First-principles data

orthorhombic Mg₄CuSe₅ in Immm / revTPSS / density of states within about 0.4 eV of the Fermi energy 0.334 states/eV per atom
rhombohedral Hf₂Ta₂C₃ in R3m / PET-OMAD-S (machine-learned potential) / Voigt–Reuss–Hill shear modulus 101.1 GPa / polycrystalline Young's modulus (Hill) 262.0 GPa / elastic tensor component C11 394.0 GPa / elastic tensor component C12 122.0 GPa / elastic tensor component C13 131.6 GPa / elastic tensor component C33 363.5 GPa
VAu in P4/nmm, neutral Au-on-V antisite, 32-atom cell, V-rich / HSE (remark: doubtful: it includes the strain energy of another functional's geometry) / formation energy 0.05 eV
orthorhombic ordered Ga₀.₇₅Al₀.₂₅As₀.₅Sb₀.₅ in Cmm2, B substitutional on Al, site fraction 1/4 / r²SCAN / length of lattice vector a 8.280 Å / lattice parameter b 8.267 Å / unit cell dimension c 5.858 Å / average bond length at the dopant site (4 nearest neighbors) 2.256 Å / lattice volume change on a per-atom basis -2.913 %